{"compound": "CsUO2(SeO3)Cl", "space_group": "P21/c", "system": "(010) surface, ending in Cl over O, O, USe, 2 O and O, from the bulk band edges", "method": "hybrid DFT (HSE06)", "ionization potential [eV]": 9.61}
{"compound": "SrCa(CO3)2", "space_group": "Pmc21", "system": "Li on Ca's site", "method": "r2SCAN with HSE06 band edges", "remark": "further charges may be stable", "N_unpaired (q = 0)": 1, "N_unpaired (q = -1)": 0.00}
{"compound": "Ca2I2S", "space_group": "R-3m, No. 166", "method": "r2SCAN+rVV10", "computed monolayer band gap [eV]": 3.13, "computed monolayer direct band gap [eV]": 3.82, "computed monolayer bandgap with SOC [eV]": 2.82}
{"compound": "ClOPaS", "space_group": "R3m, No. 160", "method": "hybrid DFT (HSE06)", "computed monolayer band gap [eV]": 2.83}
{"compound": "BNa2O3Rb", "space_group": "Pmmn, No. 59", "system": "V_Rb defect", "method": "r2SCAN with HSE06 band edges", "remark": "further charges may be stable", "zero-phonon line for electron capture in charge state 0 [eV]": 3.43, "lattice relaxation energy for electron capture by the 0 charge state [eV]": 0.92, "mean energy of the phonons coupled to electron capture by a center of charge 0 [meV]": 73, "lower bound on the Huang–Rhys factor S for electron capture in charge state 0": 12.6, "classical barrier for electron capture by multiphonon emission at a center of charge 0 [eV]": 1.70, "peak photon energy emitted if electron capture by the 0 charge state is radiative [eV]": 2.51}
{"compound": "SbSe2", "space_group": "C2/m", "system": "(001) surface, ending in Se over Sb, from the bulk band edges", "method": "hybrid DFT (HSE06)", "ionization potential [eV]": 5.09}
{"compound": "barium yttrium silver selenide BaYAgSe3", "space_group": "P2_1/m, No. 11", "system": "(10-1)-oriented surface, terminated by Ba over Se, from the bulk band edges", "method": "hybrid DFT (HSE06)", "ionization potential [eV]": 3.19}
{"compound": "AlB2-type yttrium disilicide", "system": "V_Y⁰ defect, Y-rich", "method": "DFT (r2SCAN)", "defect formation enthalpy ΔH_f [eV]": 3.25}
{"compound": "chalcopyrite beryllium silicon nitride", "system": "Li_Be defect", "method": "r2SCAN with HSE06 band edges", "remark": "further charges may be stable", "N_unpaired (q = 0)": 1, "N_unpaired (q = -1)": 0.00}
{"compound": "BeMgP4Si2 (101)", "space_group": "I-4, No. 82", "system": "terminated by P over Be, from the bulk band edges", "method": "DFT (r2SCAN)", "ionization potential [eV]": 6.12}
{"compound": "Rh2Al9", "space_group": "P21/c", "method": "DFT (r2SCAN)", "d_NN(Rh–Al) [angstrom]": 2.45}
{"compound": "N4SSr8 (100)", "space_group": "F-43m, No. 216", "system": "terminated by 2 Sr over 2 N", "method": "r2SCAN+rVV10", "surface energy γ [J/m^2]": 0.53}